First-principles data

Formula, Space group, Theory, Result
monoclinic C10H6F4O4, P21/c, r2SCAN+rVV10, elastic constant (C11) 28.1 GPa; elastic constant (C12) 13.6 GPa; elastic constant (C13) 7.0 GPa; elastic constant (C22) 18.9 GPa; elastic constant (C23) 11.6 GPa; elastic constant (C33) 18.3 GPa
tetragonal disodium acetylide, I41/acd, HSE06, calculated band gap 4.68 eV
SrTcTeO6, P312, HSE06, calculated band gap 2.95 eV
tetragonal HgBeS2, P-4m2, r2SCAN, gap slope with pressure 28.5 meV/GPa; calculated gap slope with log volume -2.13 eV; calculated least direct gap slope with log volume -2.13 eV; hydrostatic bulk modulus 74.9 GPa
orthorhombic Sr2PtAuGa4, Amm2, r2SCAN, "electrons per atom (filled shells, Pt 5d) 9.0; band centre from the Fermi level (filled shells, Pt 5d) -3.63 eV; electrons per atom (filled shells, Au 5d) 9.5; band centre from the Fermi level (filled shells, Au 5d) -5.37 eV; electrons per atom (filled shells, Ga 4s) 1.3; band centre from the Fermi level (filled shells, Ga 4s) -6.13 eV"
Tl3Sc2CrSe6, C2/m, r2SCAN+rVV10, "sizes of spin moments (with spin-orbit coupling, Cr) 2.94 μB"
triclinic PbCu4(AsO4)3, P-1, r2SCAN, elastic constant (C44) 36.1 GPa; elastic constant (C55) 38.9 GPa; elastic constant (C66) 33.0 GPa; elastic constant (C14) 1.1 GPa; elastic constant (C15) -12.0 GPa; elastic constant (C16) 11.0 GPa
rhombohedral indium(II) sulfide, R3m, r2SCAN+rVV10, electron density of states mass 0.18 m_e; effective density of conduction states at 300 K 1.9e+18 per cm³; distance to the next conduction band 1.72 eV; hole mass 0.42 m_e; hole density of states mass 0.87 m_e; effective density of valence states at 300 K 2e+19 per cm³
orthorhombic Ba3PN, Pmc21, r2SCAN+rVV10, energy above hull 40 meV/atom; cohesive energy 3.96 eV/atom; density 4.92 g/cm³
orthorhombic BaLa2Cr2TiO9, Cmmm, r2SCAN+U, mean Bader basin volume (Ba) 20.1 Å³; mean Bader basin volume (La) 17.6 Å³; mean Bader basin volume (Cr) 7.2 Å³; mean Bader basin volume (Ti) 6.6 Å³; mean Bader basin volume (O) 11.6 Å³
monoclinic Pr2AlGe6, C2/m, r2SCAN, volume 21.5 Å³ per atom
trigonal HgInI, P3m1, r2SCAN+rVV10, volume 34.4 Å³ per atom
triclinic NaAg2UCl8, P-1, r2SCAN+U, "sizes of spin moments (with spin-orbit coupling, U) 1.05 μB; net spin moment (with spin-orbit coupling) 0.93 μB per formula unit"
Sc3Mg2Zr3, Immm, r2SCAN, states at the Fermi level per eV per atom of its element (Sc 3d) 0.47; states at the Fermi level per eV per atom of its element (Zr 4d) 0.73
cubic Ba3SbO, Pm-3m, r2SCAN+rVV10, mean Bader charge (Ba) 1.16 e; mean Bader charge (Sb) -1.98 e; mean Bader charge (O) -1.50 e
monoclinic Sr3NiC4, C2/m, HSE06, calculated band gap 0.00 eV